1. Si(100)-(2×1), with one Br on each dimer atom, etch step (*Si)2(*SiBr)SiBr + H2O(g) → (*Si)2SiBr(OH) + *SiHBr (H2O breaking the Si-Si dimer bond), 1.18 nm² cell: transition-state theory on HSE06-D3(BJ)//r2SCAN+rVV10 with a ωB97M-V cluster correction (remark: r2SCAN+rVV10 missed its lab check on barriers) decadic logarithm of the barrier-crossing frequency per vacant site in s⁻¹ from the gas at 1 Torr and 25 °C -24.7, decadic logarithm of the barrier-crossing frequency per vacant site in s⁻¹ from the gas at 1 Torr and 250 °C -13.2, decadic logarithm of the barrier-crossing frequency per vacant site in s⁻¹ from the gas at 1 Torr and 600 °C -7.0, base-10 logarithm of the first-order rate constant in s⁻¹ for reaction of the adsorbed reactant at 25 °C -19.2, base-10 logarithm of the first-order rate constant in s⁻¹ for reaction of the adsorbed reactant at 250 °C -7.1
2. α-cristobalite SiO2(101) with 4.9 single silanols per nm², C atom (in C9H23HfN2O; bonded to 2 H, N and C; one of 2 alike) of the adsorbed product of the step O-Hf(NEtMe)3* + iPrOH → O-Hf(NEtMe)2(OiPr)* + HNEtMe (earlier: Hf(NEtMe)4 binds at O-H and loses NEtMe as HNEtMe), coverage 0.61 per nm²: r2SCAN+rVV10 (remark: the product may have lower forms) d_C-H 1.10 Å, d_C-N 1.46 Å, bonded C–C distance 1.53 Å, height relative to the topmost heavy atom of the surface before adsorption 2.2 Å
3. +2 charged peroxide defect (self-trapped holes) in melt-quenched amorphous InGaZnO4 (3 K/ps), Fermi level at the conduction band minimum, against the perfect film: DD-PBE0 (remark: a learned potential made the glass; not checked against measurements, and a related check on crystals missed) standard deviation over sites at the top of the valence band of the formation energy (charge +2) 0.33 eV
4. hydroxylated monoclinic ZrO2(-111), with 4.5 bridging OH per nm², reaction O-[C3H9Si]* + Hf(NMe2)4 → O-Hf(NMe2)3* + [C3H9Si]NMe2 (Hf(NMe2)4 = tetrakis(dimethylamido)hafnium) at a full inhibitor layer of (dimethylamino)trimethylsilane (bound by SiMe3(NMe2) + H* → SiC3H9* + C2H7N; 3.0 per nm²), less one molecule per cell,, 1.33 nm² cell, gas at 10 Pa: transition-state theory on r2SCAN+rVV10 (remark: not checked against measurements; from a constrained structure, not a true saddle; the separated products may be too high; with estimated vibrations) log10 of the net turnover frequency in s⁻¹ at 150 °C, neglecting competing reactions -17.4, log10 of the net turnover frequency in s⁻¹ at 250 °C, neglecting competing reactions -15.2, log10 of the net turnover frequency in s⁻¹ at 350 °C, neglecting competing reactions -13.8
5. amorphous Al2O3 with 7.2 OH per nm², reaction [C2H5O]* + Mo(NtBu)2(NMe2)2 → NMe2* + [C2H5O]Mo(NtBu)2(NMe2) (Mo(NtBu)2(NMe2)2 = bis(tert-butylimido)bis(dimethylamido)molybdenum) at a full inhibitor layer of ethanol (bound by EtOH + OH* → C2H5O* + H2O; 5.4 per nm²), 1.11 nm² cell: optB88-vdW//r2SCAN+rVV10 (remark: not checked against measurements; one patch of a glass that a learned potential made; the slab has a lower form) ΔE_rxn (separated reactants → separated products) 1.44 eV
6. cubic yttrium oxide, interstitial arsenic atom, using elemental reference phases for the atomic chemical potentials: rev-vdW-DF2 with HSE06 band edges (remark: a lower state may be missing; not checked against measurements) formation energy (EF = Eg/2) 4.06 eV, favored charge state for the Fermi level at the gap center 1 e
7. bare NiAl(110), surface Al atom (bonded to 6 Ni and 4 Al, and to C of the adsorbate; level with the adsorbate-free surface's top heavy atom; one of 2 alike) beside reacted CF2 (split into CF (on Al and Ni) and F (on Al)), coverage 1.08 per nm²: PBEsol ΔSCF on r2SCAN+rVV10 geometries (remark: its lab check passed, but had no case like this; other products may be lower) aluminum 2p3/2 core-electron binding energy shift (ΔCEBE) from the same level in the substrate 0.08 eV
8. bare (0001) face of ruthenium, (cyclopentadienyl)tris(dimethylamido)hafnium adsorbed on a full inhibitor layer of benzaldehyde (bound by benzaldehyde → C7H5O* + ½ H2; 2.5 per nm²), less one molecule per cell,, slab cell with a surface area of 1.57 nm²: transition-state theory on rev-vdW-DF2//r2SCAN+rVV10 (remark: not checked against measurements; with estimated vibrations) kB T² d ln k_des/dT for molecular desorption at 250 °C 0.87 eV, log10(k_des/s⁻¹) for molecular desorption at 150 °C 8.7, log10(k_des/s⁻¹) for molecular desorption at 250 °C 10.7, log10(k_des/s⁻¹) for molecular desorption at 350 °C 12.1
9. the reaction TiCpCl3* → TiCl3* + (Cp)* on Al-terminated Al3Ti(110): harmonic transition-state theory on r2SCAN+rVV10//rev-vdW-DF2 (remark: the same calculation in rev-vdW-DF2 missed its lab check on barriers; may include the slab's own magnetism; only an estimate, as no saddle converged) log10 k_fwd (s⁻¹) at 200 °C 4.3, log10 k_fwd (s⁻¹) at 300 °C 5.6, log10 k_fwd (s⁻¹) at 400 °C 6.6, log₁₀(k_−1/s⁻¹), reverse step, per site with θ = 1 for each reacting adsorbate, T = 300 °C 3.2, reactive sticking coefficient at 300 °C (log10) -1.8
10. Si nitride Si-N bond cleavage by HF + H3O⁺ (Si(NH2)(OH)2-NHSiH3 cluster, water as solvent), extra explicit H2O: 3, etchant: 1 mol/L, preassociated, mechanism: associative: r2SCAN-D4/SMD//B3LYP-D4 (remark: this method missed its lab check) Gibbs free energy of the reactant complex relative to the separated reactants at 25 °C -24.2 kJ mol⁻¹, G_rel of the 1st TS (forming Si–F bond, 25 °C, zero at separated reactants) -10.5 kJ mol⁻¹, G(first intermediate, adduct) − G(separated reactants) at 25 °C -58.2 kJ mol⁻¹, TS2 free energy referenced to the free reactants (H-transfer step, T = 25 °C) -54.1 kJ mol⁻¹, Gibbs free energy of the second intermediate (adduct) relative to the separated reactants at 25 °C -73.8 kJ mol⁻¹, Gibbs free energy change from the separated reactants to the product complex at 25 °C -112.8 kJ mol⁻¹
11. amorphous HfO2 with 6.7 OH per 100 Å² of surface, HfCl4 adsorbed on a full inhibitor layer of aniline (bound by aniline + OH* → C6H6N* + H2O; 4.2 per nm²), less one molecule per cell,, at a gas pressure of 10 Pa, in a 1.19 nm² simulation cell: transition-state theory on r2SCAN+rVV10 (remark: not checked against measurements; it binds more strongly between the inhibitors; one patch of a glass that a learned potential made; rates may be too high at low temperature; with estimated vibrations) log10 of the equilibrium fractional coverage of the molecular (non-dissociated) precursor state at 250 °C, ignoring its reactions -7.8
12. gas-phase dissociative electron attachment e⁻ + HfCl3(StBu) → HfCl2(StBu) + Cl⁻: r2SCAN-D4//ωB97X-D3(BJ) (remark: not checked against measurements) thermochemical threshold at 0 K 1.73 eV
13. gaseous GeMe3Br, name: bromotrimethylgermane: ωB97M-V//ωB97X-D3(BJ) (remark: not checked against measurements; the ion is at best metastable; a dipole-bound anion wouldn't show in this basis) EA_ad (anion is a loosely bound fragment complex) -0.15 eV
14. BuNH2 adsorbed on bare Mo(110), non-dissociative adsorption, θ = 0.89 nm⁻²: r2SCAN+rVV10 surface deformation energy 0.10 eV, adsorbate strain energy (distortion/interaction analysis) 0.06 eV, interaction energy of the strained adsorbate and surface in the distortion/interaction analysis -1.81 eV, Ec^nl contribution to E_ads -0.48 eV
15. the reaction Al(C2H5)3* → Al(C2H5)2* + C2H5* on Al/Sc-terminated Al3Sc(111) precovered with 16.4 Al per nm², 1.16 nm² cell: optB88-vdW//rev-vdW-DF2 (remark: the same calculation in rev-vdW-DF2 missed its lab check on clean surfaces' barriers; the surface itself rearranges; an adsorbed state may be short-lived) activation energy (Ea) relative to the adsorbed reactant state 0.36 eV
16. AlN(10-10) with NH2 and H coadsorbed one per site on all first-layer Al and N atoms respectively, band of the bend of NH bonded to Al and Si (the higher in wavenumber of 2 such; one mode per cell) at the reacting site after the step N-H* + SiMe3(NMe2) → N-SiMe3* + HNMe2, A_cell = 0.9 nm²: r2SCAN+rVV10 (remark: the product may have lower forms) harmonic wavenumber 1185 1/cm
17. non-crystalline In-Zn oxide of metal composition In:Zn = 1:2, O atom (bonded to 3 In and 1 Zn; 2.65 Å from the defect) at an O vacancy holding one H (charge -1; as H on metal; the missing O was bonded to 2 In and 2 Zn; nearest metals Zn at 1.9 Å, Zn at 2.0 Å, In at 2.2 Å, In at 2.4 Å and Zn at 3.3 Å): r²SCAN (remark: such values missed their lab check; a learned potential made the glass; it may ionize in a larger cell; metals trap two of the electrons, and in HSE06 such forms are almost never as stable as charge +1) nuclear quadrupole coupling constant C_Q of ¹⁷O 3.19 MHz, asymmetry parameter of the nuclear quadrupole interaction 0.52
18. diamond-cubic germanium, interstitial hydrogen atom next to substitutional tin, overall spin moment 1 μB when the defect charge is 0, 0 μB when it is -1: HISS + one-dimensional multiphonon theory with HSE06 coupling (remark: one charge is never the lowest (negative U); from an extrapolated curve; near or past the s-wave limit, so it only shows fast capture; such values missed their lab check badly, and real capture can be far faster) direct multiphonon-emission cross section for valence-band hole capture at 300 K, q = -1 1.5e-16 cm²
19. SiCl adsorbed on Co/Si-terminated CoSi2(110), lateral cell area: 1.21 nm²: rev-vdW-DF2 φ (coverage 9.9 nm⁻²) 5.28 eV, average net Bader charge on each adsorbate at 9.9 nm^-2 0.14 e
20. gas-phase reaction Co(allyl)(CO)3 → Co(allyl)(CO)2 + CO: a collision-limit estimate on CCSD(T)//PBE0-D3(BJ) (remark: not checked against measurements; a large T1 diagnostic) log10 k∞ (s⁻¹), upper bound, 200 °C 6.1, log10 k∞ (s⁻¹), upper bound, 300 °C 8.2, log10 k∞ (s⁻¹), upper bound, 400 °C 9.7
21. unsupported 6-cation-layer (100) slab cleaved from ferroelectric o-Hf0.5Zr0.5O2 (Pca21), polar axis c, Hf and Zr in alternate planes, 1×2 cell, bare, doped with 2 N for O and 1 O vacancy per 51 Å² cell, dopants in the middle layers: LDA on r2SCAN+rVV10 geometries (remark: not checked against measurements; the doped film is only metastable; its sign can depend on which middle layer the dopants took) change in the vacuum-level step ΔE_vac due to doping (high-E_vac minus low-E_vac surface, labeled before doping) -0.18 eV
22. gas-phase dissociation Hf(NH2)2(NMe2)⁺ → Hf(NH2)2⁺ + NMe2: ωB97M-V//ωB97X-D3(BJ) (remark: not checked against measurements) dissociation energy at 0 K 4.49 eV
23. gaseous WOCl⁻, anion of: chlorooxotungsten: ωB97M-V//ωB97X-D3(BJ) (remark: a ground state's spin is unsure) multiplicity of the most stable spin state 3
24. BaMg2Si2 [I4/mmm], r2SCAN-optimized geometry: LAK + Boltzmann transport with a constant relaxation time (remark: the same calculation in r2SCAN missed its lab check on Hall coefficients for a constant mean free path) ordinary Hall effect (OHE) coefficient in a weak a-axis magnetic field at 295 K (negative for electrons) 47.0 ×10⁻¹⁰ m³/C, RH (ordinary, B → 0, B ∥ c, T = 295 K, negative if electron-like) -18.7 ×10⁻¹⁰ m³/C, direction-averaged ordinary low-field Hall coefficient RH at 295 K (negative for electrons) 25.1 ×10⁻¹⁰ m³/C
25. hydrogen interstitial (H_i) in a-In-Ga-Zn-O with In:Ga:Zn = 1:1:4, H bound to a pair of Zn atoms at distances of 1.64 and 1.67 Å, q = -1, no O closer to H than the one at 2.63 Å: r²SCAN (remark: a learned potential made the glass; this method's wavenumbers just missed their lab check) wavenumber of the stiffest harmonic H mode 1659 1/cm, QB(H) -0.42 e
26. gas-phase dissociative electron attachment e⁻ + Mo(EtCp)(CO)(NO) → Mo(CO)(NO) + EtCp⁻: r2SCAN-D4//ωB97X-D3(BJ) (remark: not checked against measurements; the double hybrid and the other functionals disagree; a ground state's spin is unsure) thermochemical threshold at 0 K 2.74 eV
27. zinc blende Ga0.75Sc0.25N doped with 16.7% In on the cation sites, unstressed, disorder represented by a single Ga28Sc12In8N48 quasirandom cell: r2SCAN+rVV10 (remark: not checked against measurements) energy above the wurtzite phase 47.9 meV per formula unit
28. OH/NH-covered β-Si3N4(0001), with 6.0 OH nm⁻² and 6.0 NH nm⁻², reaction O-H* + MoCl5 → O-MoCl4* + HCl at a full inhibitor layer of (dimethylamino)trimethylsilane (bound by SiMe3(NMe2) + H* → SiC3H9* + C2H7N; 2.0 per nm²), slab cell with a surface area of 1.50 nm²: optB88-vdW//r2SCAN+rVV10 (remark: not checked against measurements; from a constrained structure, not a true saddle; the slab has a lower form) ETS − E(separated reactants) 1.39 eV, activation energy Ea referenced to the adsorbed state 1.98 eV, change in transition-state energy due to the inhibitor (inhibited − uninhibited, most favorable site on each) 1.41 eV
29. a-In–Ga–Zn–O with cation ratio In:Ga:Zn = 3:1:2, Ga atom (bonded to 4 O; 3.03 Å from the defect) at interstitial H (charge -1; as a hydroxyl; nearest metals Zn at 2.4 Å, Zn at 2.4 Å, In at 2.6 Å, In at 2.7 Å and In at 2.9 Å): LAK on r2SCAN geometries (remark: such values missed their lab check; a learned potential made the glass; the structure isn't a minimum in HSE06; it may ionize in a larger cell; metals trap two of the electrons, and in HSE06 such forms are almost never as stable as charge +1; includes a lasting rearrangement of the glass; the sign means little, as η is near 1) ⁷¹Ga quadrupole coupling constant (C_Q) -11.4 MHz
30. amorphous Ga2O3, O atom (bonded to 3 Ga; 3.94 Å from the defect) at interstitial H (charge -1; as a hydroxyl; nearest metals Ga at 2.4 Å, Ga at 2.7 Å, Ga at 3.6 Å, Ga at 3.7 Å and Ga at 3.7 Å): r²SCAN (remark: such values missed their lab check; a learned potential made the glass; metals trap two of the electrons, and in HSE06 such forms are almost never as stable as charge +1) nuclear quadrupole coupling constant C_Q of ¹⁷O 5.71 MHz, asymmetry parameter of the nuclear quadrupole interaction 0.44
31. Hf0.5Zr0.5O2 in the tetragonal P42/nmc phase with 18.8% titanium substitution on the cation sublattice, unstressed, disorder represented by a single Hf13Zr13Ti6O64 quasirandom cell: DFT-LDA (remark: the same calculation in r2SCAN+rVV10 missed its lab check; the tetragonal cell is distorted, and is tetragonal only on average) energy difference from the polar Pca2_1 phase, E − E(Pca2_1) 18.4 meV per formula unit
32. first transition state for cleavage of the Ge–O bond in the GeO2 cluster model Ge(OH)F2-OGe(OH)3 by HF2⁻ in aqueous solution, 3 further explicit waters, etchant at 1 mol/L, associative path; at this point: Ge-F forms and H transfer: B3LYP-D4/C-PCM Ge-O bond distance (bond to the leaving group) 1.747 Å, absolute value of the imaginary frequency 56 1/cm, r(Ge–F, forming) 2.945 Å, ∠(forming bond, bond to LG) 77 degrees